Simulation summary

Si(100)-(2×1) slab fully H-capped at the dimers, one H per dimer atom, etch step (*Ge)2(*GeH)SiH + HCl(g) → (*Ge)2SiHCl + *GeH2 (HCl breaking the Si-Ge dimer bond; Ge in place of three of the site's Si neighbours), surface unit cell of 1.18 nm² | ωB97M-V//r2SCAN+rVV10 with a CCSD(T) cluster correction (remark: not checked against measurements) | E_ads before reaction (negative = bound) -0.15 eV | energy of the product relative to the separated reactants -0.80 eV
α-cristobalite SiO2(101) with an F coverage of 4.9 nm⁻², ligand transfer F* + GeCl4 → Cl* + GeFCl3, which hands Cl to a top Si atom (originally bonded to 3 O and 1 F), surface unit cell of 1.63 nm² | HSE06-D3(BJ)//r2SCAN+rVV10 (remark: not checked against measurements) | E_ads before reaction (negative = bound) -0.43 eV | overall reaction energy, separated reactants to separated products 0.59 eV | ΔE_rxn (separated reactants → adsorbed products, before desorption) 0.27 eV | desorption energy (E_des) of the gas-phase product 0.32 eV